r²SCAN predicts that Ag in Ti at 750 K has a grain boundary segregation free energy of -0.261 eV, an E_seg at the most stable site of -0.220 eV and a ΔV per solute atom of -0.794 Å³. r²SCAN gives the Ta(Os) alloy at 700 K a grain boundary segregation free energy of -0.171 eV, an E_seg at the most stable site of -0.063 eV and a ΔV per solute atom of -5.485 Å³. r²SCAN predicts that the Ni(Sb) alloy at 600 K has a grain boundary segregation free energy of -0.712 eV, an E_seg at the most stable site of -0.977 eV and a ΔV per solute atom of 8.537 Å³. r²SCAN predicts that the Cu(Sc) alloy at 850 K has a grain boundary segregation free energy of -0.798 eV, an E_seg at the most stable site of -0.983 eV and a ΔV per solute atom of 9.337 Å³. r²SCAN predicts that the Ru(Zn) alloy at 750 K has a grain boundary segregation free energy of -0.527 eV, an E_seg at the most stable site of -0.694 eV and a ΔV per solute atom of 0.330 Å³. r²SCAN predicts that Pt in Au at 850 K has a grain boundary segregation free energy of -0.097 eV, an E_seg at the most stable site of -0.005 eV and a ΔV per solute atom of -2.632 Å³. r²SCAN gives the Ru(Au) alloy at 900 K a grain boundary segregation free energy of -0.654 eV, an E_seg at the most stable site of -0.930 eV and a ΔV per solute atom of 3.464 Å³. r²SCAN gives the Ti(Cr) alloy at 450 K a grain boundary segregation free energy of -0.102 eV, an E_seg at the most stable site of -0.340 eV and a ΔV per solute atom of -1.999 Å³. r²SCAN predicts that C in W at 700 K has a grain boundary segregation free energy of -2.792 eV, an E_seg at the most stable site of -3.381 eV and a ΔV per solute atom of 8.382 Å³. r²SCAN predicts that the Cu(Co) alloy at 550 K has a grain boundary segregation free energy of -0.066 eV, an E_seg at the most stable site of -0.074 eV and a ΔV per solute atom of 0.419 Å³. r²SCAN predicts that the Rh(Zr) alloy at 550 K has a grain boundary segregation free energy of -0.570 eV, an E_seg at the most stable site of -0.679 eV and a ΔV per solute atom of 6.257 Å³. r²SCAN gives the W(Ta) alloy at 650 K a grain boundary segregation free energy of -0.150 eV, an E_seg at the most stable site of -0.241 eV and a ΔV per solute atom of 1.650 Å³. r²SCAN gives the Ru(Cr) alloy at 450 K a grain boundary segregation free energy of -0.179 eV, an E_seg at the most stable site of -0.193 eV and a ΔV per solute atom of -0.998 Å³. r²SCAN gives the Ti(La) alloy at 900 K a grain boundary segregation free energy of -0.307 eV, an E_seg at the most stable site of -0.562 eV and a ΔV per solute atom of 13.020 Å³. r²SCAN gives the Cu(Se) alloy at 800 K a grain boundary segregation free energy of -0.774 eV, an E_seg at the most stable site of -1.107 eV and a ΔV per solute atom of 7.649 Å³. r²SCAN gives the Ir(Mo) alloy at 600 K a grain boundary segregation free energy of -0.175 eV, an E_seg at the most stable site of -0.265 eV and a ΔV per solute atom of 0.949 Å³. r²SCAN gives the Rh(Se) alloy at 900 K a grain boundary segregation free energy of -1.079 eV, an E_seg at the most stable site of -1.529 eV and a ΔV per solute atom of 2.624 Å³. r²SCAN predicts that Al in Pt at 750 K has a grain boundary segregation free energy of 0.026 eV, an E_seg at the most stable site of -0.358 eV and a ΔV per solute atom of -2.004 Å³. r²SCAN gives the W(Cl) alloy at 600 K a grain boundary segregation free energy of -2.774 eV, an E_seg at the most stable site of -3.255 eV and a ΔV per solute atom of 0.544 Å³. r²SCAN gives the Ir(Br) alloy at 400 K a grain boundary segregation free energy of -1.852 eV, an E_seg at the most stable site of -2.271 eV and a ΔV per solute atom of 5.368 Å³. r²SCAN predicts that the Ru(Na) alloy at 800 K has a grain boundary segregation free energy of -0.980 eV, an E_seg at the most stable site of -1.209 eV and a ΔV per solute atom of 3.106 Å³. r²SCAN predicts that the Ir(Au) alloy at 800 K has a grain boundary segregation free energy of -0.674 eV, an E_seg at the most stable site of -1.078 eV and a ΔV per solute atom of 2.933 Å³. r²SCAN predicts that the Ti(Pt) alloy at 750 K has a grain boundary segregation free energy of -0.352 eV, an E_seg at the most stable site of -0.538 eV and a ΔV per solute atom of -4.890 Å³. r²SCAN predicts that Rh in Co at 700 K has a grain boundary segregation free energy of -0.364 eV, an E_seg at the most stable site of -0.681 eV and a ΔV per solute atom of 4.297 Å³. r²SCAN predicts that the Pt(Ta) alloy at 500 K has a grain boundary segregation free energy of -0.076 eV, an E_seg at the most stable site of -0.214 eV and a ΔV per solute atom of 1.485 Å³. r²SCAN predicts that Sb in Al at 400 K has a grain boundary segregation free energy of -0.717 eV, an E_seg at the most stable site of -1.021 eV and a ΔV per solute atom of 12.263 Å³. r²SCAN predicts that Hg in Pd at 450 K has a grain boundary segregation free energy of -0.206 eV, an E_seg at the most stable site of -0.389 eV and a ΔV per solute atom of 4.778 Å³. r²SCAN gives the Mo(O) alloy at 900 K a grain boundary segregation free energy of -2.682 eV, an E_seg at the most stable site of -2.830 eV and a ΔV per solute atom of 9.731 Å³. r²SCAN gives the Al(Au) alloy at 750 K a grain boundary segregation free energy of -0.472 eV, an E_seg at the most stable site of -0.527 eV and a ΔV per solute atom of 0.616 Å³. r²SCAN gives the Co(S) alloy at 700 K a grain boundary segregation free energy of -1.276 eV, an E_seg at the most stable site of -1.806 eV and a ΔV per solute atom of 1.982 Å³. r²SCAN gives the Pt(Ru) alloy at 750 K a grain boundary segregation free energy of 0.077 eV, an E_seg at the most stable site of -0.165 eV and a ΔV per solute atom of -1.814 Å³. r²SCAN gives Mn in Au at 750 K a grain boundary segregation free energy of -0.146 eV, an E_seg at the most stable site of -0.074 eV and a ΔV per solute atom of -1.854 Å³.